{"compound": "LiMgRh8Zn2Ga4", "space_group": "I4/mmm", "method": "r2SCAN", "formation energy [eV per atom]": -0.7}
{"compound": "Nb2S3", "space_group": "C2/m", "method": "r2SCAN", "density of states within about 0.4 eV of the Fermi level [states/eV per atom]": 0.381}
{"compound": "CoPdSi4", "space_group": "R-3m", "system": "neutral Co vacancy (VCo), 24-atom simulation cell, with respect to the elemental phases", "method": "rSCAN", "remark": "doubtful: it includes the strain energy of another functional's geometry", "formation energy [eV]": 2.9}
{"compound": "Cs2SrMnBr6", "space_group": "P-3m1", "system": "(10-10) surface, 6.7 Å film", "method": "r2SCAN+rVV10", "surface energy [J/m²]": 0.2}
{"compound": "vacancy-ordered double perovskite Rb2ZrCl6(111) surface", "system": "t_film = 17.5 Å", "method": "BEEF-vdW", "electron affinity [eV]": 3.5}
{"compound": "Zr4Ti7VMo4", "space_group": "I4mm", "system": "close pair", "method": "r2SCAN+D3(BJ)-ATM+SOC", "density of states within about 0.4 eV of the Fermi level [states/eV per atom]": 1.376}
{"compound": "LaCu2P2(100) surface", "space_group": "I4/mmm", "system": "t_film = 11.6 Å", "method": "r2SCAN", "surface energy [J/m²]": 1.2}
{"compound": "A-type Y2O3", "space_group": "P-3m1", "system": "Er on the Y site (ErY), substituted fraction x = 1/12", "method": "PBEsol", "remark": "doubtful", "substitution energy [eV]": 0.7}
{"compound": "CuIrRu8Ni6", "space_group": "C2/m", "method": "PET-OMat-S (machine-learned potential)", "bulk modulus [GPa]": 242}
{"compound": "PrAsO4", "space_group": "I41/a", "system": "(001) surface, 5.7 Å film", "method": "PBEsol+SOC", "magnetic moment [μB per atom]": 0.3}
{"compound": "KScSeTe", "space_group": "R3m", "method": "PET-OMAD-S+D3(BJ) (machine-learned potential)", "volume [Å³ per atom]": 27}
{"compound": "ScZrNi2", "space_group": "Fm-3m", "system": "neutral Zr antisite on the Ni site (ZrNi), 32-atom host supercell", "method": "PBEsol", "density of states within about 0.4 eV of the Fermi level [states/eV per atom]": 0.980}
{"compound": "In4GaAl2As7", "space_group": "Cm", "system": "Sb on the As site (SbAs) (site 3 of 7), substituted fraction x = 1/21", "method": "r2SCAN", "lattice constant a [Å]": 13.91, "lattice constant b [Å]": 4.200, "lattice constant c [Å]": 12.61, "mean distance from the doped site to its 4 nearest neighbours [Å]": 2.680, "change in volume per atom [%]": 1.180}
{"compound": "CuH6N2Br", "space_group": "C2/c", "system": "Ge substituting for N, 1 in 12", "method": "rVV10", "mean distance from the doped site to its 3 nearest neighbours [Å]": 1.556, "change in volume per atom [%]": 2.665}
{"compound": "Ti4C3O", "space_group": "Cmmm", "method": "OFR2", "density of states within about 0.4 eV of the Fermi level [states/eV per atom]": 0.324}
{"compound": "orthorhombic CaTiO3", "space_group": "Pnma", "system": "(001) surface, 10.7 Å film", "method": "r2SCAN", "surface energy [J/m²]": 1.2}
{"compound": "CrNbCN(11-20) surface", "space_group": "R3m", "system": "t_film = 4.6 Å", "method": "HSE06", "density of states within about 0.2 eV of the Fermi level [states/eV per atom]": 0.210, "spin polarisation near the Fermi level [%]": 43.32, "largest spin moment on one atom [μB]": 2.341}
{"compound": "ordered ZrGe1.5Si0.5N4", "space_group": "Imm2", "system": "neutral N vacancy (VN) (next to 3 Ge), 28-atom simulation cell, with respect to the elemental phases", "method": "MACE-MPA-0 (machine-learned potential)", "formation energy [eV]": 0.3}
{"compound": "ordered PbSnS0.5Se1.5", "space_group": "R-3m", "system": "neutral S antisite on the Se site (SSe) (next to 3 Pb and 3 Sn), 32-atom simulation cell, with respect to the elemental phases", "method": "PET-OMAD-S (machine-learned potential)", "formation energy [eV]": 0.0}
{"compound": "Te2Se", "space_group": "R3m", "system": "2D sheet, 1-layer", "method": "LDA", "cleavage energy [J/m²]": 0.3}
{"compound": "BiSe2Cl4", "space_group": "P-1", "method": "HSE06+D3", "volume [Å³ per atom]": 31}
{"compound": "ordered PtSe1.5Te0.5", "system": "neutral Te antisite on the Se site (TeSe) (site 3 of 3) in a sheet, 24-atom simulation cell, with respect to the elemental phases", "method": "LDA", "remark": "doubtful: it includes the strain energy of another functional's geometry", "formation energy [eV]": 0.1}
{"compound": "RuH(110) surface", "space_group": "Fm-3m", "system": "t_film = 8.4 Å", "method": "HSE06", "calculated band gap [eV]": 0.0}
{"compound": "SrMgPdSi2", "space_group": "I-4m2", "system": "Co on the Pd site (CoPd), substituted fraction x = 1/5", "method": "SCAN+rVV10", "density of states within about 0.4 eV of the Fermi level [states/eV per atom]": 0.350, "spin polarisation near the Fermi level [%]": -10.53, "net spin moment of the cell [μB]": 1.577, "largest spin moment on one atom [μB]": 1.589}